Calculated properties

Formula	System	Theory	Remark	Result
(101) surface of α-cristobalite SiO2 with 4.9 Q³ silanols/nm²	band of the rock of CH2 bonded to C and O (mixed with the bend of OH bonded to C and Hf; skeletal bend at OH bonded to C and Hf; the 3rd highest in wavenumber of 3 such; one mode per cell) at the reacting site after the step O-HfCl3* + glycol → O-HfCl2(OCH2CH2OH)* + HCl (earlier: HfCl4 binds at O-H and loses Cl as HCl), 1.6 nm² per periodic cell	r2SCAN+rVV10	not checked against measurements; the product may have lower forms	IIR per cell (E ⊥ surface) 1.2 km/mol
amorphous InGaZnO4 with 6.9 OH/nm²	band of the Ga-O stretch of OH bonded to Ga (one mode per cell) at the reacting site before the step O-SiH2(NHtBu)* + H2O → O-SiH2(OH)* + tBuNH2 (earlier: SiH2(NHtBu)2 binds at O-H and loses NHtBu as tBuNH2), 1.2 nm² per periodic cell	DFT (PBEsol)	not checked against measurements; one small patch, and a learned potential made the glass; rough, from few k-points	per-cell infrared absorption intensity summed over x and y in the surface plane 140 km/mol
bare Ir(111)	band of the rock of CH3 bonded to N (the 4th highest in wavenumber of 4 such; 5 modes per cell) at the reacting site after the step Hf(NMe2)4 → Hf(NMe2)3* + NMe2*, 1.0 nm² cell	rev-vdW-DF2	not checked against measurements; the product may have lower forms	IIR per cell (E ⊥ surface) 2.1 km/mol
ruthenium(0001) carrying a quarter monolayer of oxygen in hcp hollows, (2×2)	band of the in-plane vibration of H bonded to three Ru (the lower in wavenumber of 2 such; one mode per cell) at the reacting site after the step MeOH → OMe* + H* (MeOH dissociates at a bond to H), 1.0 nm² per periodic cell	DFT (PBEsol)	not checked against measurements; the product may have lower forms	IIR per cell (E ⊥ surface) 0.0 km/mol
Si(111), with one OH on each top Si atom	band of the O-H stretch of weakly hydrogen-bonded OH bonded to Si (mixed with the O-H stretch of OH bonded to Si; one mode per cell) at the reacting site after the step O-H* + SiMe3(NMe2) → O-SiMe3* + HNMe2, 1.2 nm² cell	r2SCAN+rVV10	not checked against measurements; an idealized termination; the product may have lower forms	IIR per cell (E ⊥ surface) 12 km/mol
β-Si3N4(0001) with 6.0 NH2 and 6.0 NH per nm²	band of the wag of CH2 bonded to C and Ru (the higher in wavenumber of 2 such; one mode per cell) at the reacting site after the step Ru(dmbd)(CO)3 → Ru(dmbd)(CO)2* + CO (dmbd = 2,3-dimethylbutadiene), 1.5 nm² cell	rev-vdW-DF2	not checked against measurements; the product may have lower forms	IIR per cell (E ⊥ surface) 0.1 km/mol
clean Rh(111)	band of the C-C stretch of CH3 bonded to C (2 modes per cell) at the reacting site after the step ZnEt2 → ZnEt* + Et*, 1.0 nm² per periodic cell	DFT (PBEsol)	not checked against measurements; the product may have lower forms	IIR per cell (E ⊥ surface) 4.0 km/mol
clean Cu(111)	band of the symmetric Ru-O stretch of O bonded to three Cu and Ru (mixed with the antisymmetric Cu-O stretch of O bonded to three Cu and Ru; one mode per cell) at the reacting site after the step RuO4 → RuO3* + O*, 0.9 nm² per periodic cell	DFT (PBEsol)	not checked against measurements; the product may have lower forms	IIR per cell (E ⊥ surface) 1.7 km/mol
clean Mo(110)	band of the antisymmetric deformation of CH3 bonded to N (2 modes per cell) at the reacting site after the step NMe2* → MeN=CH2* + H* (earlier: NMe2 is adsorbed alone), 1.1 nm² per periodic cell	DFT (PBEsol)	not checked against measurements; the product may have lower forms	IIR per cell (E ⊥ surface) 3.7 km/mol
(0001)-oriented α-Al2O3 with a hydroxylated surface (15.3 bridging OH sites/nm²)	band of the bend of OH bonded to two Al (the highest in wavenumber of 3 such; one mode per cell) at the reacting site before the step O-SiMe3* + AlMe3 → O-AlMe2* + SiMe4 (earlier: SiMe3(NMe2) binds at O-H and loses NMe2 as HNMe2), 1.4 nm² per periodic cell	r2SCAN+rVV10	not checked against measurements	IIR per cell (E ⊥ surface) 67 km/mol
bare AlN(10-10)	band of the rock of CH3 bonded to N (the 2nd highest in wavenumber of 4 such; one mode per cell) at the reacting site after the step SiMe3(NMe2) → SiMe3* + NMe2*, 0.9 nm² per periodic cell	r2SCAN+rVV10	not checked against measurements; the product may have lower forms	IIR per cell (E ⊥ surface) 0.9 km/mol
amorphous HfO2 with 6.7 OH per nm²	band of the torsion of OH bonded to Hf (one mode per cell) at the reacting site before the step O-H* + MoO2Cl2 → O-MoO2Cl* + HCl, 1.2 nm² cell	r2SCAN+rVV10	not checked against measurements; one small patch, and a learned potential made the glass	IIR per cell (E ⊥ surface) 28 km/mol
fully passivated Ge(100)-2×1 with one SH on each dimer atom along one side of the row and one H on each along the other	band of the bend of SH bonded to Ge (mixed with the rock of CH3 bonded to Si; one mode per cell) at the reacting site after the step S-H* + SiMe3(NMe2) → S-SiMe3* + HNMe2, 1.3 nm² per periodic cell	r2SCAN+rVV10	not checked against measurements; the product may have lower forms	IIR per cell (E ⊥ surface) 0.1 km/mol